Task: estimate the HSEsol result for Cs2I6U [P-3m1].
Answer: net magnetization 0.22 μB/atom

Task: estimate the r2SCAN+D3(BJ) result for K2O9Ti4 [C2/m] (at 8 GPa).
Answer: volume per atom 12.0 A^3/atom

Task: estimate the r2SCAN meta-GGA result for Co2Ga2La [P4/nmm].
Answer: calculated energy band gap 0.00 eV

Task: estimate the SevenNet-l3i5 (machine-learned potential) result for CrPt3 [I4/mmm].
Answer: min. optical phonon freq. at Γ (imag. as negative) 76.42 1/cm